Calculated properties

At the r2SCAN+rVV10 level, the band of the O-H stretch of weakly hydrogen-bonded OH bonded to Si (the highest in wavenumber of 3 such; 2 modes per cell) at the reacting site after the step Zr-O-H* + HfCl4 → Zr-O-HfCl3* + HCl (earlier: ZrCl4 binds at O-H and loses Cl as HCl, then H2O replaces the grafted group's Cl with OH, releasing HCl (three times)) on hydroxylated (101) face of α-cristobalite SiO₂ with 4.9 OH nm⁻² present as single silanols (1.6 nm² cell) (remark: the product may have lower forms) shows an average bond length for the stretching mode of 0.965 Å, a longitudinal interatomic force constant (Cartesian IFC) of the bond of 48.7 eV/Å² and a H···O hydrogen-bond length of 2.58 Å.